Calculated properties

Ca2IrInN [P4/mmm], manganese dopant on an iridium site, 1/6 substitution; DFT (PBEsol) (remark: doubtful); net spin moment of the cell: 1.09 μB
Y2Rh3PdGa4 [C222], La substituting for Y, 1 in 6; DFT (r2SCAN); substitution energy: -0.02 eV
PbTi2O5 [Pmmn], (100) slab, 7.4-Å-thick slab; HSE12s; computed band gap: 4.52 eV
V3S4 (trivanadium tetrasulfide) [P63/m], tellurium dopant on a sulfur site (4-fold site), 1/16 substitution; DFT (r2SCAN); lattice constant a: 9.194 Å; lattice constant c: 3.251 Å; mean distance from the doped site to its 4 nearest neighbours: 2.694 Å; change in volume per atom: 1.690 %
CrPt3 [P63/mmc], (0001) surface, 11.2 Å film; r²SCAN+rVV10; work function: 5.30 eV
Fe2Al [I41/amd], (110) slab, 5.0-Å-thick slab; MEAM (force field); surface energy: 1.97 J/m²
Ca2ZrPt3Ge4 [P-4m2], As substituting for Ge (site 2 of 3), 25% As; DFT-LDA; density of states within about 0.4 eV of the Fermi level: 0.443 states/eV per atom
Al4NP3 [R3m], (11-20) surface, 3.7 Å film; hybrid DFT (HSE06); computed smallest direct gap: 3.134 eV
In3Al2N3As2 [Cm], neutral In vacancy (site 1 of 3), 30-atom cell, from the pure elements; r²SCAN+SOC; formation energy: 2.02 eV
A15 V3Al, iridium dopant on an aluminum site, 1/8 substitution; DFT (PBEsol); density of states within about 0.4 eV of the Fermi level: 1.321 states/eV per atom; largest spin moment on one atom: 0.000 μB
CoCuAl [P21/m], (100) slab, 3.8-Å-thick slab; PBEsol+DMFT; computed band gap: 0.00 eV
Cu2CdSiSe4 [Pmn21], Au substituting for Cd, 1 in 4; DFT (r2SCAN); substitution energy: 1.70 eV
Y4InSnC2 [P-6m2], (11-20) slab, 5.4-Å-thick slab; DFT (PBEsol); surface energy: 1.28 J/m²
InAl4AsSb4 [Imm2]; r²SCAN+D3(BJ) (remark: doubtful: it includes the strain energy of another functional's geometry); formation energy: -0.27 eV per atom
PtCu6 [R-3m], (10-11) slab, 6.9-Å-thick slab; PET-MAD-S 1.6 (machine-learned potential); surface energy: 1.70 J/m²
chalcopyrite magnesium germanium phosphide; hybrid DFT (HSE06); computed widest gap near the Fermi level: 2.124 eV; computed gap between filled and empty levels: 2.124 eV; vs observed: MgGeP2 (sphalerite, F-43m): band gap 2.0 eV
K3BP2 [C2/c], (110) surface, 12.3 Å film; DFT (PBEsol); electron affinity: 1.41 eV
Y6ZnGeN8 [P-42m], neutral germanium self-interstitial, 32-atom simulation cell, with respect to the elemental phases; PET-OMat-S (machine-learned potential); formation energy: 0.23 eV
AgTeSe4 [P2/c], (010) slab, 7.9-Å-thick slab; DFT (r2SCAN); density of states within about 0.2 eV of the Fermi level: 0.391 states/eV per atom
SrMgGe [Pnma], (100) slab, 11.6-Å-thick slab; HISS (remark: doubtful); work function: 4.39 eV
HfGeO4 (hafnium germanate) [I41/a], ruthenium dopant on a hafnium site, 1/4 substitution; hybrid DFT (HSE06); computed gap between filled and empty levels: 2.223 eV; net spin moment of the cell: 2 μB; largest spin moment on one atom: 1.393 μB
HfPdSi [P21/m], neutral vacancy on the palladium sublattice (next to 5 Hf, 3 Pd and 4 Si), 36-atom supercell; DFT (r2SCAN); mean outward shift of the defect site's first shell of neighbours: -0.030 Å; largest shift of a host atom: 0.095 Å
GaB4P5 [Imm2], Al substituting for B (site 1 of 2), 1 in 12; DFT (r2SCAN); substitution energy: 0.39 eV
Sr4Ag [I4/m]; DFT (PBEsol); volume: 42.0 Å³ per atom